First-principles data

Lu5Ge3 (Pnma)
functional: r2SCAN meta-GGA
bulk modulus: 78 GPa

orthorhombic Al1 Cr1 S3 (Cmc2$_{1}$)
functional: r²SCAN+rVV10
bulk modulus: 47 GPa